## Zn$_3$CdSiO$_6$ [R3m]
GW (G₀W₀@HSE06) results
theoretical smallest direct gap: 2.131 eV

## TlCu$_6$Pt [P$\bar{6}$m2]
r²SCAN-L results
remark: doubtful: it includes the strain energy of another functional's geometry
E$_f$: 0.1 eV atom⁻¹